First-principles data

[r2SCAN, with faces that a learned potential relaxed and DFT didn't] Zr4Ni2O (space group #227): formation energy of a 5 nm particle, from slabs that a learned potential relaxed and DFT didn't = -0.826 eV per atom
[r2SCAN, with faces that a learned potential relaxed and DFT didn't] Cs3Na2Ti8O18 (space group C2/m): formation energy of a 5 nm particle, from slabs that a learned potential relaxed and DFT didn't = -2.929 eV per atom
[r2SCAN+rVV10, with faces that a learned potential relaxed and DFT didn't] Fe2SnSe5 (space group #14): formation energy of a 5 nm particle, from slabs that a learned potential relaxed and DFT didn't = -0.228 eV per atom
[r2SCAN+rVV10, with faces that a learned potential relaxed and DFT didn't] Na3AuGe5 (space group #189), face: (0 0 1): formation energy of a 5 nm particle, from slabs that a learned potential relaxed and DFT didn't = 0.008 eV per atom
[r2SCAN+rVV10, with faces that a learned potential relaxed and DFT didn't] ZrSiBi (space group #139), face: (0 0 1): formation energy of a 5 nm particle, from slabs that a learned potential relaxed and DFT didn't = -0.264 eV per atom
[r2SCAN+rVV10, with faces that a learned potential relaxed and DFT didn't] luzonite Ga0.75Al0.25As (space group #215): formation energy of a 5 nm particle, from slabs that a learned potential relaxed and DFT didn't = -0.309 eV per atom
[r2SCAN+U, with faces that a learned potential relaxed and DFT didn't] potassium orthovanadate (space group #198): formation energy of a 5 nm particle, from slabs that a learned potential relaxed and DFT didn't = -2.241 eV per atom
[r2SCAN+rVV10, with faces that a learned potential relaxed and DFT didn't] CsGaTe2 (space group I4/mcm): formation energy of a 5 nm particle, from slabs that a learned potential relaxed and DFT didn't = -0.785 eV per atom
[r2SCAN, with faces that a learned potential relaxed and DFT didn't] La2Co2Si2I (space group #139): formation energy of a 5 nm particle, from slabs that a learned potential relaxed and DFT didn't = -0.740 eV per atom
[r2SCAN, with faces that a learned potential relaxed and DFT didn't] KNi2Si2 (space group I4/mmm): formation energy of a 5 nm particle, from slabs that a learned potential relaxed and DFT didn't = -0.072 eV per atom
[r2SCAN+rVV10, with faces that a learned potential relaxed and DFT didn't] Ti2CuHg2 (space group I4/mmm): formation energy of a 5 nm particle, from slabs that a learned potential relaxed and DFT didn't = 0.127 eV per atom
[r2SCAN, with faces that a learned potential relaxed and DFT didn't] tristrontium silicate (space group #140), face: (0 0 1): formation energy of a 5 nm particle, from slabs that a learned potential relaxed and DFT didn't = -3.080 eV per atom